Within HSE06-D3(BJ)//r2SCAN+rVV10, the etch step (*CH2)2(*O)SiF + HF(g) + NH3(g) → (*CH2)2SiF2 + *OH + NH3(g) (HF breaking the Si-O back bond, with NH3 as the proton's relay; CH2 in place of two of the site's O neighbours) on α-cristobalite SiO2 cut along the (101) plane and hydroxylated to 4.9 Q³ Si–OH groups per nm² (in-plane cell area of 1.63 nm²) is found to have a theoretical band gap of the thin slab before the reaction step, including surface states of 7.10 eV, a slab valence band maximum (VBM) including surface states, relative to vacuum, before reaction of -8.38 eV, a lowest unoccupied level of the slab relative to the vacuum level before reaction of -1.28 eV, a theoretical band gap Eg of the thin slab after reaction (surface states included, any gas-phase product removed) of 7.21 eV, an E_HOMO − E_vac of the slab (after the step, any gaseous product desorbed) of -8.52 eV and a position of the slab's lowest empty electronic level after the step and loss of any gaseous product (vacuum level set to zero) of -1.31 eV.